Simulation summary

At the PBEsol+D3(BJ) level, the AuAsO4(100) surface [I-4, tetragonal] (9.0 Å slab) (remark: doubtful: it includes the strain energy of another functional's geometry) shows a surface energy γ of 0.49 J m⁻².

At the DFT-PBEsol level, Li_Ni in B20 NiSi (substituted fraction x = 1/16) shows a substitution energy of 1.11 eV.

At the EV93 level, Y4AgAl3 [P4/mmm, tetragonal] shows a DOS near E_F (about ±0.2 eV) of 0.590 states/eV per atom.

At the DFT-PBEsol level, the BeZn2Te3(100) surface [Imm2, orthorhombic] (6.3 Å slab) shows a surface energy γ of 0.39 J m⁻².